At the DFT-PBEsol level, Au3Ag3Sn2 in Pmm2 (at 5 GPa) shows a volume per atom of 18.0 Å^3/atom.